Computed values

| Crystal | Space group | Method | Remark | Enthalpy of mixing ΔH_mix from the Pm-3m end members Cu3N and Na3N [meV/atom] |
|---|---|---|---|---|
| Na5CuN2 | I4/mmm | PBEsol | doubtful: the cell and its end members may not have kept one structure | -93.67 |
| Na2CuN | P4/mmm, No. 123 | r2SCAN | doubtful: the cell and its end members may not have kept one structure | -222.4 |